DFT results

Within r2SCAN, with a whole hole, MnHf29N40 (space group #12) (element: Mn, hole: whole) is found to have a first inflection of the Mn K edge with a whole hole of 6552.7 eV, a first peak of the Mn K edge with a whole hole of 6560.8 eV, a cross-section at the first peak of the Mn K edge with a whole hole of 0.0627 Mb and a tallest peak of the Mn K edge with a whole hole of 6560.8 eV.